First-principles data

In2Rh2Ba3 in No. 57 was studied in r2SCAN+rVV10, where its width of the hyperbolic range of photon energy equals 0.00 eV, its chroma C* equals 7, its lightness L* equals 78, its redness a* equals 0.00, its yellowness b* equals 7 and its least plasma energy over polarisations equals 1.44 eV.

Al2Zr4S in No. 12 was studied in r2SCAN+rVV10, where its width of the hyperbolic range of photon energy equals 0.00 eV, its chroma C* equals 2, its lightness L* equals 75, its redness a* equals 1, its yellowness b* equals 2 and its least plasma energy over polarisations equals 2.85 eV.

Within DFT (r2SCAN), InZr3 in No. 221 is found to have a width of the hyperbolic range of photon energy of 0.00 eV, a chroma C* of 3, a lightness L* of 80, a redness a* of -2, a yellowness b* of 2 and a least plasma energy over polarisations of 3.74 eV.

Li6CuIn12 in R-3 was studied in r2SCAN+rVV10, where its width of the hyperbolic range of photon energy equals 0.00 eV, its chroma C* equals 1, its lightness L* equals 92, its redness a* equals 0.00, its yellowness b* equals 1 and its least plasma energy over polarisations equals 4.79 eV.

Within DFT (r2SCAN), FePt2 in I4/mmm is found to have a width of the hyperbolic range of photon energy of 0.00 eV, a chroma C* of 5, a lightness L* of 86, a redness a* of 1, a yellowness b* of 5 and a least plasma energy over polarisations of 5.52 eV.

Within DFT (r2SCAN), ReTi2 in No. 164 is found to have a width of the hyperbolic range of photon energy of 0.00 eV, a chroma C* of 3, a lightness L* of 78.3, a redness a* of -1, a yellowness b* of 3 and a least plasma energy over polarisations of 3.57 eV.

Cu5Ge in No. 155 was studied in DFT (r2SCAN), where its width of the hyperbolic range of photon energy equals 0.00 eV, its chroma C* equals 5, its lightness L* equals 85, its redness a* equals 3, its yellowness b* equals 4 and its least plasma energy over polarisations equals 6.34 eV.

Within DFT (r2SCAN), Sn2La4O in No. 139 is found to have a width of the hyperbolic range of photon energy of 0.00 eV, a chroma C* of 1, a lightness L* of 71, a redness a* of -1, a yellowness b* of 1 and a least plasma energy over polarisations of 1.94 eV.

Within DFT (r2SCAN), Al4Ga4Mn4Y in No. 139 is found to have a width of the hyperbolic range of photon energy of 0.00 eV, a chroma C* of 2, a lightness L* of 74, a redness a* of 1, a yellowness b* of -1 and a least plasma energy over polarisations of 3.66 eV.

Within DFT (r2SCAN), Nd2RhAg in P21/m is found to have a width of the hyperbolic range of photon energy of 0.00 eV, a chroma C* of 2, a lightness L* of 78, a redness a* of -1, a yellowness b* of 2 and a least plasma energy over polarisations of 3.40 eV.

HgSb2 in No. 164 was studied in r2SCAN+rVV10, where its width of the hyperbolic range of photon energy equals 0.00 eV, its chroma C* equals 2, its lightness L* equals 90, its redness a* equals 0.00, its yellowness b* equals 2 and its least plasma energy over polarisations equals 5.57 eV.

Heusler MnRh2Ge in No. 225 was studied in DFT (r2SCAN), where its width of the hyperbolic range of photon energy equals 0.00 eV, its chroma C* equals 3, its lightness L* equals 73, its redness a* equals 0.00, its yellowness b* equals 3 and its least plasma energy over polarisations equals 4.72 eV.

InNi5As in No. 123 was studied in DFT (r2SCAN), where its width of the hyperbolic range of photon energy equals 0.00 eV, its chroma C* equals 8, its lightness L* equals 82, its redness a* equals 0.00, its yellowness b* equals 8 and its least plasma energy over polarisations equals 2.66 eV.

Within DFT (r2SCAN), Rh3Se8 in R-3 is found to have a width of the hyperbolic range of photon energy of 0.23 eV, a chroma C* of 4, a lightness L* of 74.5, a redness a* of -4, a yellowness b* of 1 and a least plasma energy over polarisations of 1.07 eV.

Within DFT (r2SCAN), neptunium antimonide in No. 123 is found to have a width of the hyperbolic range of photon energy of 0.00 eV, a chroma C* of 1, a lightness L* of 74, a redness a* of -1, a yellowness b* of 0.0 and a least plasma energy over polarisations of 2.92 eV.

Within DFT (r2SCAN), Ni2SrGe in No. 194 is found to have a width of the hyperbolic range of photon energy of 0.88 eV, a chroma C* of 4, a lightness L* of 72.4, a redness a* of 2, a yellowness b* of -3 and a least plasma energy over polarisations of 1.62 eV.